Calculated properties

crystal & theory & ideal work of separation [J m-2] & d_min (film–substrate) [Å] & potential step due to the interface dipole [eV] \\
\hline
C2/m SrBi2O4(100)/Pm-3m BaSnO3(110) junction, coincidence cell 3 & r2SCAN+rVV10 & 0.545 & 2.61 & -0.563 \\